Within DFT (r2SCAN), rhombohedral Hf3CaNa2O8 (No. 160) is found to have an E_coh (SOC) of 6.46 eV/atom.

Within DFT (r2SCAN), triclinic Hf2ON2 (No. 1) is found to have an E_coh (SOC) of 7.35 eV/atom.